{"formula": "orthorhombic ordered W0.6Mo0.4", "sg": "Fmmm", "case": "ε_biax = -3% in the (001) plane, all other strains zero", "xc": "PBE", "remark": "doubtful", "energy relative to the unstrained cell [meV/atom]": 66.78}
{"formula": "Si5C4Ge", "sg": "Cm", "case": "+1% uniaxial strain along [100], other dimensions held", "xc": "PET-OMAD-S (machine-learned potential)", "energy relative to the unstrained cell [meV/atom]": 1.476, "uniaxial stress, positive in tension [GPa]": 3.853}
{"formula": "tetragonal ordered InAs0.5Sb0.5", "sg": "P-4m2", "case": "-1.5% equibiaxial strain in (100)", "xc": "r2SCAN", "energy relative to the unstrained cell [meV/atom]": 4.279, "mean in-plane stress, positive in tension [GPa]": -1.469}
{"formula": "HfTiVN3", "sg": "I4mm", "case": "+0.5% biaxial strain in the (001) plane", "xc": "MACE-MPA-0 (machine-learned potential)", "energy relative to the unstrained cell [meV/atom]": 0.821, "mean in-plane stress, positive in tension [GPa]": 2.529}
{"formula": "orthorhombic AlTaO4", "sg": "Cmmm", "case": "+1% equibiaxial strain in (100)", "xc": "LDA", "energy relative to the unstrained cell [meV/atom]": 3.520, "mean in-plane stress, positive in tension [GPa]": 6.182}
{"formula": "HfSiC2", "sg": "P3m1", "case": "-0.5% biaxial strain in the (11-20) plane", "xc": "PBE", "energy relative to the unstrained cell [meV/atom]": 0.712, "mean in-plane stress, positive in tension [GPa]": -1.714}
{"formula": "tetragonal EuMnCoAs2", "sg": "I-4m2", "case": "[110] axis strained uniaxially by +2.4%", "xc": "SevenNet-0 (machine-learned potential)", "energy relative to the unstrained cell [meV/atom]": 2.124, "uniaxial stress, positive in tension [GPa]": 1.595}
{"formula": "trigonal CsScMo2O8", "sg": "P-3m1", "case": "[1-100] axis strained uniaxially by -0.5%", "xc": "r2SCAN", "energy relative to the unstrained cell [meV/atom]": 0.099, "uniaxial stress, positive in tension [GPa]": -0.335}
{"formula": "cubic BaTiO3", "sg": "Pm-3m", "case": "-0.75% equibiaxial strain in (001)", "xc": "PET-MAD-S 1.6 (machine-learned potential)", "energy relative to the unstrained cell [meV/atom]": 1.536, "mean in-plane stress, positive in tension [GPa]": -2.606}
{"formula": "hcp Ag", "case": "ε_biax = +3% in the (0001) plane, all other strains zero", "xc": "EAM (force field)", "energy relative to the unstrained cell [meV/atom]": 20.79, "mean in-plane stress, positive in tension [GPa]": 5.949}
{"formula": "cubic ZrNbF6", "sg": "Fm-3m", "case": "ε_biax = +3% in the (001) plane, all other strains zero", "xc": "PET-OMat-S (machine-learned potential)", "energy relative to the unstrained cell [meV/atom]": 19.66, "mean in-plane stress, positive in tension [GPa]": 5.117}
{"formula": "Ba2SrTi3O9", "sg": "P4mm", "case": "-2.4% biaxial strain in the (001) plane", "xc": "PET-OMAD-S (machine-learned potential)", "energy relative to the unstrained cell [meV/atom]": 12.77, "mean in-plane stress, positive in tension [GPa]": -6.598}
{"formula": "Li2NbBiO6", "sg": "R3", "case": "+3.6% biaxial strain in the (0001) plane", "xc": "PBEsol", "energy relative to the unstrained cell [meV/atom]": 15.96, "mean in-plane stress, positive in tension [GPa]": 6.062}
{"formula": "rhombohedral ordered Ge0.2Si0.8", "sg": "R-3m", "case": "[1-100] axis strained uniaxially by -0.75%", "xc": "PBE", "energy relative to the unstrained cell [meV/atom]": 0.548, "uniaxial stress, positive in tension [GPa]": -1.124}
{"formula": "In2GaP3", "sg": "P3m1", "case": "+0.5% biaxial strain in the (0001) plane", "xc": "GFN1-xTB (tight binding)", "energy relative to the unstrained cell [meV/atom]": 0.494, "mean in-plane stress, positive in tension [GPa]": 0.629}
{"formula": "In5Al2P2As5", "sg": "R3m", "case": "+1% uniaxial strain along [0001]", "xc": "GFN1-xTB (tight binding)", "energy relative to the unstrained cell [meV/atom]": 0.526, "uniaxial stress, positive in tension [GPa]": 0.669}